Calculated properties

Crystal & Symmetry & System & Theory & Result \\
\hline
Mn$_{2}$Ag$_{2}$NiO$_{6}$ & R3 & at 6 GPa & SevenNet-0 (machine-learned potential) & cell volume per atom 11 Å^3/atom \\
zinc-blende CdSe & F-43m & +1.5% uniaxial strain along [111] & Stillinger-Weber (force field) & energy relative to the unstrained structure 1.693 meV/atom; stress along the uniaxial loading direction (positive for tension) 1.309 GPa \\